LiTlS2 (P-4m2) by PBEsol => lowest optical-branch frequency at the BZ center (negative for an imaginary mode) 71.62 cm^-1
orthorhombic Ru$_{7}$Ir (#35) by GFN1-xTB (tight binding) => lowest optical-branch frequency at the BZ center (negative for an imaginary mode) 94.14 cm^-1
hexagonal MgCuAl (#189) by PBEsol => lowest optical-branch frequency at the BZ center (negative for an imaginary mode) 118.1 cm^-1, ρ$_{ab}$ (phonon-limited, 300 K) 9.796 μΩ cm, phonon contribution to the c-axis resistivity at 300 K 7.772 μΩ cm, electron-phonon interaction constant lambda 0.375, electron mean free path (EMFP) at 300 K 11.76 nm
trigonal GeSe$_{2}$ (#152) by r2SCAN => lowest optical-branch frequency at the BZ center (negative for an imaginary mode) 30.46 cm^-1
tetragonal CdHfSb (#129) by PBEsol => lowest optical-branch frequency at the BZ center (negative for an imaginary mode) 69.67 cm^-1
CaNiAlSi2 (I-4m2), on the lattice of CaPdAlSi2 by PBEsol => lowest optical-branch frequency at the BZ center (negative for an imaginary mode) 92.37 cm^-1
trigonal Ti$_{6}$O (#162), biaxially strained by +2% in the (11$\bar{2}$0) plane, cell otherwise fixed by HSE06 => lowest optical-branch frequency at the BZ center (negative for an imaginary mode) 167.3 cm^-1
tetragonal SrCa$_{2}$NP (#123) by PET-OMAD-S+D3(BJ) (machine-learned potential) => lowest optical-branch frequency at the BZ center (negative for an imaginary mode) -52.44 cm^-1
CuPN2 (I-42d), +1.6% uniaxial strain along [001] by r2SCAN => lowest optical-branch frequency at the BZ center (negative for an imaginary mode) 119.2 cm^-1, mean κ$_{lat}$ (T = 300 K) 16.06 W/mK, κ$_{lat}$ ⊥ c at 300 K 15.05 W/mK, lattice thermal conductivity in the c direction at 300 K 18.08 W/mK, mean κ$_{lat}$ of the monoisotopic crystal at T = 300 K 16.12 W/mK
rhombohedral Nb$_{3}$Mo$_{3}$AgAl (#146) by PBEsol => lowest optical-branch frequency at the BZ center (negative for an imaginary mode) 106.4 cm^-1
tetragonal Pb$_{4}$SnTe$_{5}$ (#139) by PBEsol => lowest optical-branch frequency at the BZ center (negative for an imaginary mode) 14.35 cm^-1
Sr3Ca3SnS8 (R-3m) by PET-OMAD-S (machine-learned potential) => lowest optical-branch frequency at the BZ center (negative for an imaginary mode) 71.25 cm^-1
D022 TaAl$_{3}$, ε$_{biax}$ = -1% in the (100) plane by PBEsol => lowest optical-branch frequency at the BZ center (negative for an imaginary mode) 167.6 cm^-1
orthorhombic Sc$_{4}$Zn$_{3}$AgSn$_{4}$ (#44) by r2SCAN => lowest optical-branch frequency at the BZ center (negative for an imaginary mode) -66.24 cm^-1
tetragonal Y$_{5}$Co$_{4}$Cu (#123), constrained to the Sc$_{5}$Co$_{4}$Cu lattice by r2SCAN => lowest optical-branch frequency at the BZ center (negative for an imaginary mode) 58.08 cm^-1
monoclinic CaCd$_{2}$Ga$_{2}$N$_{4}$ (#8), constrained to the CaMg$_{2}$Ga$_{2}$N$_{4}$ lattice by r2SCAN => lowest optical-branch frequency at the BZ center (negative for an imaginary mode) 69.96 cm^-1